DFT results

WMoS3Se, sheet, uniaxial ΔL/L0 = +2% along the in-plane direction orthogonal to a shortest lattice vector
functional: GFN1-xTB (tight binding)
CBM effective mass: 0.48 m_e

BaRhSi (P213, no. 198), -2% equibiaxial strain in (110)
functional: DFT-LDA
computed band gap Eg: 0.00 eV